Computed values

DFT (r2SCAN) predicts that a substitutional In impurity at the Al site (In_Al) in MoRu2Al (space group #225) (1 out of 8) has a density of states within about 0.4 eV of the Fermi energy of 0.759 states/eV per atom. DFT (PBEsol) predicts that Co5Cu (space group #8) has a density of states within about 0.4 eV of the Fermi energy of 1.014 states/eV per atom, a spin polarisation near the Fermi level of -64.12 % and a largest on-site spin moment of 1.693 Bohr magnetons. DFT (PBE) predicts that Cu substituting for Rh in B2 RhAl (space group Pm-3m) (1 in 16) has a density of states within about 0.4 eV of the Fermi energy of 0.357 states/eV per atom. DFT (PBE) gives Sn3SiGe4 (space group #215) a density of states within about 0.4 eV of the Fermi energy of 0.070 states/eV per atom and an enthalpy of mixing ΔH_mix from the F-43m end members SiGe and SnGe of 31.54 meV atom⁻¹.